Simulation summary

Compound; Space group; System; Theory; Remark; Magnetic moment per atom [μB/atom]
Cs2NaMnH6; P-3m1; (11-20) surface, 9.3 Å film; HSE06; -; 0.2
RhNi₃; Pm3̄m; -; rVV10; -; 0.7
PuRu; Pm-3m; -; PBEsol; doubtful; 2.2
Be₃Mn₄Si₃O₁₂Se; P4̄3n; -; r2SCAN; not the ground state; 0.9